| Crystal | Space group | System | Theory | Remark | Maximum zone-center phonon frequency (no LO-TO splitting) [cm⁻¹] |
|---|---|---|---|---|---|
| cubic Hf₃InN | Pm3̄m, cubic | - | hybrid DFT (HSE06) | without LO-TO splitting | 442 |
| monoclinic WO3 | P21/c | +1% uniaxial strain along [010] | hybrid DFT (HSE06) | doubtful: the cells may differ in a second way, such as a distortion that only some of them made, so their differences needn't come from the stated change; without LO-TO splitting | 1115 |
| orthorhombic SnY | Cmcm, orthorhombic | - | DFT (r2SCAN) | without LO-TO splitting | 176 |
| tetragonal AuNbTa₂ | P4/mmm, tetragonal | - | PET-MAD-S 1.6 (machine-learned potential) | without LO-TO splitting | 217 |